First-principles data

- rutile TiO2 in P42/mnm, Fe on Ti's site, net spin 3 μB at charge +1 and 4 μB at charge 0: DD-r2SCAN + one-dimensional multiphonon theory with HSE06 coupling (remark: one charge is never the lowest (negative U); the spin is unsure; depends on the cell's size; from an extrapolated curve; other routes probably dominate; such values missed their lab check badly, and real capture can be far faster) direct multiphonon capture cross-section at 300 K (electron capture at charge +1) 7.7e-23 cm²
- hydroxylated monoclinic HfO2(-111) with terminal and bridging OH densities of 2.3 and 2.3 nm⁻² respectively, those unreacted O-H bonds that were held in place (4 per cell) around the step O-H* + SiMe2(NMe2)2 → O-SiMe2(NMe2)* + HNMe2, computational cell 1.3 nm² in area: finite-field PBEsol (remark: not checked against measurements; each bond is taken as a local mode) summed infrared intensity of their stretches (before the step, field normal to the surface) 104 km/mol